Calculated properties

| Formula | System | Theory | Remark | Result |
|---|---|---|---|---|
| gas-phase reaction LaCl2(SMe) → LaCl2 + SMe | - | a collision-limit estimate on ωB97M-V//PBE0-D3(BJ) | not checked against measurements | log10 of an upper bound on the high-pressure rate constant in s⁻¹ at 200 °C -23.2; log10 of an upper bound on the high-pressure rate constant in s⁻¹ at 300 °C -16.0; log10 of an upper bound on the high-pressure rate constant in s⁻¹ at 400 °C -10.9 |
| bare C54-TiSi2(001) | C atom (bonded to 3 H and C) of intact adsorbed EtSH, coverage 0.64 per nm² | r²SCAN ΔSCF on r²SCAN+rVV10 geometries | its lab check passed, but had no case like this; the thin slab distorts; the surface is metastable, as it has a lower form; the hole is probably overscreened in this small cell; a charge-transfer final state, so the main line may lie higher | C 1s XPS peak position on a Fermi-referenced binding-energy scale calibrated with one measured line 286.33 eV |
| reaction Mo(N(CH3)2)* + H* → Mo* + HN(CH3)2* on Mo(111) | - | rev-vdW-DF2 | - | transition-state Mo–N bond length for the bond being broken 3.55 Å; N-H bond length in the transition state (forming bond) 1.44 Å; absolute value of the transition-state imaginary frequency, frozen slab 1164 cm⁻¹; total net Bader charge of the adsorbed species in the TS geometry -0.51 e; ZPE difference between transition state and initial state -0.05 eV |
| gas-phase dissociation MeNH2 → CH3 + NH2 | parent molecule: methylamine | r²SCAN-D4//ωB97X-D3(BJ) | not checked against measurements | BDE(0 K) 3.23 eV |